[DFT-r2SCAN] TlMg3Zn8Te12 (thallium magnesium zinc telluride) in P1, #1, (001) surface plane: E_surf = 0.26 J/m2
[DFT-r2SCAN] Ca5Si3 (calcium silicide) in I4/mcm, #140, (001) surface plane: E_surf = 0.92 J/m2
[DFT-r2SCAN] LaIrO3 (lanthanum iridium oxide) in Pnma, #62, (101) surface plane (remark: may be polar): E_surf = 1.57 J/m2
[r²SCAN+rVV10] Tb5Ag2Sb (terbium silver antimonide) in Fmmm, #69, (131) surface plane: E_surf = 1.19 J/m2
[DFT-r2SCAN] TlHoW2O8 (thallium holmium tungsten oxide) in C2/c, #15, (22-1) surface plane: E_surf = 0.70 J/m2
[DFT-r2SCAN] Bi8In3IrTa3AsO28 in P1, (100) surface (remark: may be polar): E_surf = 0.87 J/m2
[DFT-r2SCAN] TiSi39C40(010) surface in Cm, #8: E_surf = 2.99 J/m2
[DFT-r2SCAN] Ni2AlSi3 (nickel aluminum silicide) in P-3m1, #164, (0001) surface plane, non-spin-polarized: E_surf = 1.40 J/m2